Computed values

wurtzite AlN with B on 8.33% of the cation sites (stress-free, one quasi-random Al44B4N48 cell, single domain) was studied in r2SCAN (remark: not checked against measurements), where its elastic constant C11 equals 422 GPa, its elastic constant C12 equals 141 GPa, its elastic constant C13 equals 111 GPa, its elastic constant C33 equals 394 GPa and its elastic constant C44 equals 128 GPa.
Within vdW-DF2, Si(nPr)(OMe)3 adsorbed on TiN(111), with a full layer of O in the places of the next N (coverage 0.68 per nm², intact) (remark: an idealized termination; a bond of the surface opens) is found to have a shortest bond from adsorbate O to surface Ti of 2.23 Å.
the gas-phase dissociative ionization e⁻ + AcOMe → OAc⁺ (rearranged) + CH3 + 2 e⁻ (parent molecule: methyl acetate) was studied in r2SCAN-D4//ωB97X-D3(BJ), where its thermochemical threshold energy at 0 K equals 11.21 eV.
Br in place of one Si atom 0.4 Å below the Sc-terminated ScSi(010) surface (axes c < a < b, Br relaxes off the site) was studied in RPBE on rescaled rev-vdW-DF2 geometries (remark: the same calculation in rev-vdW-DF2 missed its lab check on pure metals), where its substitution energy (Br taken from gaseous HBr minus ½ H2, Si returned to solid Si) equals -1.00 eV and its segregation energy (from the like site 5.4 Å deep, negative if this site is favored) equals -2.98 eV.
Within RPBE//r2SCAN+rVV10, the reaction Mg(C5H5)2(g) + H* → MgC5H5* + C5H6(g) (exchange with a surface group; the molecule's C atom bonds to the surface group's H atom, and the rest of the molecule stays on the surface) at a surface N atom on H-covered Al0.25Ga0.75N(000-1) (H on three top atoms in four, 1.04 nm² cell) (remark: not checked against measurements; one random arrangement of the alloy) is found to have an adsorption energy before reaction (negative if bound) of 0.54 eV, a reaction energy (from the separated reactants to the separated products) of 0.28 eV and a reaction energy (from the separated reactants to the adsorbed products, before desorption) of 1.61 eV.
layered hexagonal AlN (layers constrained to be planar) with 41.7% of the cations replaced by Sc atoms that fill adjacent basal planes one after another (Al<sub>28</sub>Sc<sub>20</sub>N<sub>48</sub> supercell, cell shape and volume relaxed to zero stress) was studied in HSE06 on r2SCAN+rVV10 geometries (remark: not checked against measurements), where its energy relative to the wurtzite phase equals 6.9 meV per formula unit.
CaZn<sub>5</sub> (P6/mmm, no. 191) ((10-10) single crystal, transport along [0001], fully diffuse surface scattering (p = 0)) was studied in r2SCAN + a Boltzmann size-effect model (remark: not checked against measurements; its bulk resistivity comes from a calculation that missed its lab check), where its thin-film resistivity at 295 K (5 nm thick) equals 15.3 μΩ cm, its thin-film resistivity at 295 K (10 nm thick) equals 12.3 μΩ cm and its thin-film resistivity at 295 K (20 nm thick) equals 10.7 μΩ cm.
the gas-phase dissociative ionization e⁻ + SnClI → SnCl + I⁺ + 2 e⁻ was studied in r2SCAN-D4//ωB97X-D3(BJ) (remark: not checked against measurements), where its thermochemical threshold energy at 0 K equals 13.14 eV.
Within RPBE//r2SCAN+rVV10, the reaction Ge2H6(g) → GeH3* + GeH3* (dissociative adsorption) at the two atoms of one dimer (bare Si and bare Si) on otherwise H-covered Si0.5Ge0.5(001)-2×1, strained to the lattice of Si (−2.0%) (2.36 nm² cell) (remark: not checked against measurements; one random arrangement of the alloy) is found to have an adsorption energy before reaction (negative if bound) of 0.26 eV and a reaction energy (from the separated reactants to the product) of -1.76 eV.
Within optB86b-vdW on r2SCAN geometries, Mn solute in dimolybdenum nitride (Mo<sub>2</sub>N) (I4<sub>1</sub>/amd, no. 141) (element-rich limits at μ<sub>i</sub> = μ<sub>i</sub>(pure element) or where a vacancy formation energy reaches zero, other compounds neglected) (remark: not checked against measurements; the host's order may not be its lowest; the perfect host can distort, which makes this less sure; a lower, rearranged form of the interstitial may be missing; this route is in doubt) is found to have an equilibrium activation energy of diffusion as an interstitial, from its most stable site (Mo-rich) of 4.68 eV and an equilibrium activation energy of diffusion as an interstitial, from its most stable site (N-rich) of 4.93 eV.
fluorinated α-Al2O3(0001), with 15.3 bridging F per nm², after replacing 1.5 O per nm² by 2 F each (1.37 nm² cell) was studied in r2SCAN+rVV10 (remark: a rebuilt layer, which a real surface needn't reach; from a provisional projection), where its mean ICOHP of the intact back bonds to F before the modification (lifted surface Al bonded to 2 F of the added atoms) equals -4.84 eV and its mean ICOHP of the intact back bonds to F after the modification (lifted surface Al bonded to 2 F of the added atoms) equals -4.33 eV.
A carbon–hydrogen defect pair (C<sub>Si</sub>–H<sub>i</sub>) in β-silicon nitride (N↑ − N↓ equivalent to 1 μB at q = -2 and 0 μB at q = -3, higher-lying local minimum at q = -3) was studied in HISS (remark: it has rearranged away from the named sites; one charge is never the lowest (negative U); from an extrapolated curve; such barriers missed their lab check, and real ones can be far lower), where its classical capture barrier from the configuration-coordinate curves (hole capture at charge -3) equals 2.00 eV.
oxygen interstitial (O_i) in amorphous In-Ga oxide with In:Ga = 1:2 (at a site where it rests at charge 0 as a peroxide ion, with O bonded to Ga at 1.82 Å, and O bonded to Ga at 1.81 Å, Ga at 2.22 Å) was studied in HSE06 (remark: a learned potential made the glass; not checked against measurements, and a related check on crystals missed; one site in one model; includes a lasting rearrangement of the glass), where its transition level above valence band (0/-2) equals 1.39 eV.
An O atom (bonded to 1 In, 1 Ga and 1 Zn; 3.18 Å from the defect) at an O vacancy holding one H (charge +1; as H on metal; the missing O was bonded to 3 In and 1 Zn; nearest metals In at 2.1 Å, In at 2.1 Å, In at 2.5 Å, Zn at 2.7 Å and Ga at 3.1 Å) in melt-quenched amorphous InGaZnO<sub>4</sub> (quench rate 3 K/ps) was studied in LAK on r2SCAN geometries (remark: such values missed their lab check; a learned potential made the glass), where its quadrupole coupling C_Q of ¹⁷O equals 4.12 MHz.
Within transition-state theory on optB88-vdW//r2SCAN+rVV10, the reaction HfCp(OMe)3 → C8H13HfO3* + H* (by C-H scission; HfCp(OMe)3 = (cyclopentadienyl)trimethoxohafnium) at a full inhibitor layer of bis(dimethylamino)dimethylsilane (bound by SiMe2(NMe2)2 → SiC4H12N* + C2H6N*; 1.3 per nm²), less one molecule per cell, on bare W(110) (1.48 nm² cell, gas at 10 Pa) (remark: not checked against measurements; with estimated vibrations) is found to have a log10 of the net rate per site in s⁻¹, ignoring competing reactions (150 °C) of 4.1, a log10 of the net rate per site in s⁻¹, ignoring competing reactions (250 °C) of 4.1 and a log10 of the net rate per site in s⁻¹, ignoring competing reactions (350 °C) of 4.1.
the HCl/GaP(110) adsorption system with a bare substrate (molecular adsorption, coverage 0.80 nm⁻²) was studied in rev-vdW-DF2//r2SCAN+rVV10 (remark: the same calculation in r2SCAN+rVV10 missed its lab check; at best metastable, as a reacted form is lower in r2SCAN+rVV10), where its adsorption energy (negative if bound) equals -0.29 eV.